{"formula": "tetragonal Ti5RuFe4", "sg": "P4/mmm", "xc": "MACE-MPA-0 (machine-learned potential)", "second-order elastic constant C44 [GPa]": 85.22, "polycrystalline Poisson's ratio ν (Hill average)": 0.265, "aggregate compressional wave velocity VP [km/s]": 6.749, "shear sound speed (polycrystalline) [km/s]": 3.816, "Debye temperature from elastic constants [K]": 533.6}
{"formula": "AgCuBiO4", "sg": "Imma", "case": "neutral Bi-on-Cu antisite, 28-atom cell", "xc": "GGA-PBEsol", "density of states N(E) averaged over approximately EF ± 0.4 eV [states/eV per atom]": 0.350, "spin polarization near the Fermi level [%]": 9.27, "net μ_spin per cell [Bohr magnetons]": 1.657, "max. atomic spin moment ms [Bohr magnetons]": 0.530}
{"formula": "AgSO4", "sg": "P-1", "case": "neutral O vacancy (site 2 of 4), 36-atom cell, from the pure elements", "xc": "r2SCAN+D3(BJ)", "remark": "doubtful: it includes the strain energy of another functional's geometry", "formation energy E_f [eV]": 1.95}
{"formula": "rhombohedral ZnNbF6", "sg": "R-3", "case": "V_Nb^×, 32-site supercell, all Δμ = 0 relative to the elemental phases", "xc": "GGA-PBEsol", "formation energy E_f [eV]": 6.63}
{"formula": "orthorhombic Cu4In3Bi", "sg": "Pmm2", "xc": "SG4", "theoretical energy gap [eV]": 0.00}
{"formula": "cubic K2MnF6", "sg": "Fm-3m", "case": "Cs_K, site fraction 1/8", "xc": "SOGGA11", "net μ_spin per cell [Bohr magnetons]": 12, "max. atomic spin moment ms [Bohr magnetons]": 2.668}
{"formula": "Mg6Cd15Sb2Te19", "sg": "P1", "case": "far pair", "xc": "BEEF-vdW", "remark": "doubtful: it includes the strain energy of another functional's geometry", "pair interaction energy (negative = attractive) [eV]": 0.479}
{"formula": "C15 TiCr2", "case": "Fe_Ti, site fraction 1/8", "xc": "MS-PBEl", "density of states N(E) averaged over approximately EF ± 0.4 eV [states/eV per atom]": 0.736, "spin polarization near the Fermi level [%]": 15.09, "net μ_spin per cell [Bohr magnetons]": 3.508, "max. atomic spin moment ms [Bohr magnetons]": 2.806}
{"formula": "Y3Ru2Al9", "sg": "Immm", "xc": "HSE", "density of states N(E) averaged over approximately EF ± 0.4 eV [states/eV per atom]": 0.312}
{"formula": "marcasite-type RuN2", "xc": "PET-OMAD-S (machine-learned potential)", "formation energy from the elements [eV per atom]": 0.13}
{"formula": "Bi2OS2", "sg": "Cmc21", "case": "Sn substituting for Bi (3-fold site), 1 in 12", "xc": "r2SCAN+rVV10", "remark": "doubtful: it includes the strain energy of another functional's geometry", "energy of substitution [eV]": 0.49}
{"formula": "monoclinic Ge6Si5C", "sg": "Pm", "case": "P_Si (site 2 of 5), site fraction 1/10", "xc": "DFT-LDA", "remark": "doubtful: it includes the strain energy of another functional's geometry", "energy of substitution [eV]": 0.08}